Computed values

Calculations on a (100)-oriented tetragonal NiRhSn₄ surface (space group P4/mmm) (non-spin-polarized) with DFT-r2SCAN yield a vacuum work function of 4.5 eV.